OH on clean amorphous HfO2, undissociated, 0.84 molecules/nm²
functional: RPBE-D3//r²SCAN+rVV10
remark: not checked against measurements; one small patch, and a learned potential made the glass
adsorption energy (negative if bound): -1.83 eV

reaction CoH(PF3)4(g) + 2 SiH2Cl2(g) → CoSi2(s) + 4 PF3(g) + 1/2 H2(g) + 4 HCl(g)
functional: optB88-vdW//rev-vdW-DF2
remark: this method missed its lab check, putting depositions too far uphill
ΔE_rxn (electronic): 3.86 eV
ΔG at 200 °C with each gas at 1 bar: -0.20 eV
ΔG at 300 °C with each gas at 1 bar: -0.97 eV
ΔG at 400 °C with each gas at 1 bar: -1.74 eV